crystal  case  theory  remark  O–C distance in the transition state, breaking bond [Å]  ν$_{imag}$ of the transition state (magnitude, slab frozen) [1/cm]  net atomic Bader charges summed over the adsorbate in the transition state [e]  zero-point vibrational energy correction to the forward reaction barrier [eV]
splitting of the cyclic adsorbate CH(O)CHCHCHCHCH into adsorbed C$_{6}$H$_{6}$ and one oxygen adatom on the (100) face of iridium  -  rev-vdW-DF2  -  1.92  367  -0.69  -0.04
reaction CO2* → CO* + O* on Ni-terminated δ-Ni2Si(100) (axes b < a < c) precovered with 5.7 CO per nm²  A = 1.05 nm²  rev-vdW-DF2  the layer rearranges into a higher form than its reference, and a lower one may exist  1.67  439  -1.22  -0.07
elementary step HCOOH* ⟶ CHOH* + O* on a Ru(10$\bar{1}$5) surface precovered with 2,3-dimethylbutadiene at 1.2 nm⁻²  1.69 nm² cell, dmbd: 2,3-dimethylbutadiene  rev-vdW-DF2  -  1.90  333  -0.70  -0.07